[r2SCAN] S at the Σ3 (112)[1-10] symmetric tilt grain boundary in fcc Rh, most stable interstitial site, one solute atom per 0.71 nm² (remark: this method missed its lab check): segregation energy relative to a substitutional site in bulk Rh (negative = favorable segregation) = -1.24 eV